Within CCSD(T)//ωB97X-D3(BJ), the gas-phase dissociation BH2(NHMe) → BH(NHMe) + H (remark: not checked against measurements) is found to have a BDE(0 K) of 4.52 eV.
B2 CuZn was studied in RPBE (remark: not checked against measurements), where its electron-phonon mass enhancement parameter λ equals 0.358, its electron–phonon transport coupling parameter equals 0.392 and its ω_log equals 10.2 meV.
Within rev-vdW-DF2, the reaction CH3CH(CH)CH3* → CH3CH(C)CH3* + H* on Al/Co-terminated CoAl(110) is found to have a length of the breaking C-H bond in the transition state of 1.41 Å, a modulus of the imaginary harmonic frequency of the transition structure on a rigid slab of 302 cm^-1, a net atomic Bader charges summed over the adsorbate in the transition state of -0.66 e and a ZPE(TS) − ZPE(reactant state) of -0.05 eV.
the gas-phase dissociative ionization e⁻ + NbF5(CO) → NbF5⁺ + CO + 2 e⁻ was studied in PBE0-D3(BJ)//ωB97X-D3(BJ) (remark: not checked against measurements), where its Eth (thermochemical, 0 K) equals 13.46 eV.
A Nb_Al center in α-aluminum oxide [R-3c] was studied in r²SCAN with HSE06 band edges, where its E_ZPL (electron capture, initial charge +2) equals 4.34 eV, its lattice relaxation energy for electron capture by the +2 charge state equals 1.21 eV, its mean phonon energy Eph for capture of an electron by the +2 charge state equals 97 meV, its lower bound on the Huang–Rhys factor S for electron capture in charge state +2 equals 12.5, its classical barrier for electron capture by multiphonon emission at a center of charge +2 equals 2.03 eV and its PL FWHM (300 K, electron capture, initial charge +2) equals 0.82 eV.
The reaction O-H* + HfI4 → O-HfI3* + HI at a full inhibitor layer of ethanol (bound by EtOH + OH* → C2H5O* + H2O; 5.9 per nm²) on OH-terminated amorphous HfO2 (6.7 OH nm⁻²) (1.19 nm² cell, gas at 10 Pa) was studied in transition-state theory on rev-vdW-DF2//r²SCAN+rVV10 (remark: not checked against measurements; a lower path may exist; an unconfirmed saddle; one patch of a glass that a learned potential made; the separated products may be too high; with estimated vibrations), where its log10 of net reaction events per site per second at 150 °C, disregarding competing reactions equals -7.8, its log10 of net reaction events per site per second at 250 °C, disregarding competing reactions equals -6.7 and its log10 of net reaction events per site per second at 350 °C, disregarding competing reactions equals -6.0.
Within ωB97M-V/SMD//B3LYP-D4, hydrolysis of the Sc–N bond in the ScN cluster model Sc(OH)2(H2O)-NHSc(OH)2(H2O) by H2O in aqueous solution (3 further explicit waters, in pure water, hydrolysis) (remark: this method missed its lab check; the metal has fewer neighbors than in many solids, so may react far more easily than its film; the metal may hold too few waters; ωB97M-V's barriers on metals are below measured ones; forms with a further bridge, which can be much lower, were left out) is found to have a gas-phase electronic term ΔE‡_gas of the Gibbs energy of activation at 25 °C of 16.4 kJ mol⁻¹, an implicit-solvent correction to the activation free energy at 25 °C of 34.3 kJ mol⁻¹, a zero-point component ΔE_ZPE of the Gibbs activation energy at 25 °C of -0.2 kJ mol⁻¹, a thermal enthalpy contribution to ΔG‡ at 25 °C of -6.3 kJ mol⁻¹ and a contribution of the entropy of activation to ΔG‡ at 25 °C (−TΔS‡) of 12.8 kJ mol⁻¹.
Within DD-RSH-CAM, a F_i center in ceria (cerium dioxide) [Fm-3m] (remark: r2SCAN misplaces the host's 4f levels; a lower state may be missing; the guest may have taken a host atom's site; this method missed its lab check) is found to have a (3+/1+) level relative to the valence band maximum of 1.59 eV, a (3+/1+) level's depth below the conduction band minimum of 3.54 eV, a (1+/1−) level relative to the valence band maximum of 2.15 eV and a (1+/1−) level's depth below the conduction band minimum of 2.99 eV.
an isolated slab with 6 metal-atom layers built from bulk ferroelectric Pca21 Hf0.5Zr0.5O2 in the (100) orientation (polar axis c, Hf and Zr in alternate planes, at -3% biaxial strain, bare) was studied in r²SCAN+rVV10 (remark: not checked against measurements), where its average bond distance in metal layer 1 counting from the positively polarised surface equals 2.033 Å, its average bond distance in metal layer 2 counting from the positively polarised surface equals 2.100 Å, its average bond distance in metal layer 3 counting from the positively polarised surface equals 2.114 Å, its average bond distance in metal layer 4 counting from the positively polarised surface equals 2.114 Å, its average bond distance in metal layer 5 counting from the positively polarised surface equals 2.100 Å and its average bond distance in metal layer 6 counting from the positively polarised surface equals 2.031 Å.
Within r²SCAN+rVV10, the reaction HfCp(NMe2)3 → Hf(C5H5)(NMe2)2* + NMe2* (opening one of the surface's Si-O bonds; HfCp(NMe2)3 = (cyclopentadienyl)tris(dimethylamido)hafnium) on dried amorphous SiO2 with 1.4 × 10¹⁴ free OH/cm² and strained, exposed surface Si (1.45 nm² cell) (remark: not checked against measurements; one patch of a glass that a learned potential made; the slab has a lower form) is found to have a reaction energy from the separated reactants to the adsorbed products of -3.85 eV.
Within BEEF-vdW on rescaled rev-vdW-DF2 geometries, atomic H on the Ru/Si-terminated CsCl-type RuSi(110) surface (1.4 H atoms/nm², most stable site) (remark: the same calculation in rev-vdW-DF2 missed its lab check on pure metals) is found to have a H binding energy on the surface relative to half a gas-phase H2 molecule (negative if exothermic) of -0.05 eV.
As substituting for In at an intrinsic stacking fault (ISF) on (111) in indium(III) antimonide [F-43m] (charge 0) was studied in r²SCAN (VASP) (remark: not checked against measurements; the reference site may not be converged), where its segregation energy at the site closest to the fault plane (negative = bound) equals -0.037 eV.